r2SCAN ΔSCF on HSE06 geometries gives a Si atom (bonded to 1 H at 1.79 Å and 4 C at 1.89 to 1.93 Å; bonded to the added H; 6.4 Å into the 4H-SiC from the interface at the C face (000-1) of 4H-SiC) at interstitial H (charge -1; 7.0 Å into the 4H-SiC from the interface at the C face (000-1) of 4H-SiC) in a stack of SiO2 on the polar faces of 4H-SiC (model 3) (remark: atoms' shifts narrowly missed their lab check; one small model of the interface; the frozen core made Si's shifts 12% too large in test molecules) a core-level Si 2p binding-energy shift (relative to the mean line inside the 4H-SiC without the defect) of -0.55 eV. r2SCAN ΔSCF predicts that a pair made of a Si-on-C antisite defect and P incorporated on the C sublattice in 4H-carborundum (4H polytype, charge +1, on the C site with 4 Si at 1.88 to 1.90 Å and the C site with 4 Si at 1.89 Å, atom: Si with 4 Si at 2.14 to 2.15 Å, part of the defect) (remark: such values missed their lab check; the frozen core may make Si's shifts 10 to 20% too large) has a core-level Si 2p binding-energy shift (relative to the mean over Si's sites in the perfect crystal) of -2.65 eV, an initial-state part of the Si 2p shift (relative to the mean over Si's sites in the perfect crystal) of -2.34 eV and a final-state (screening) part of the Si 2p shift (relative to the mean over Si's sites in the perfect crystal) of -0.31 eV.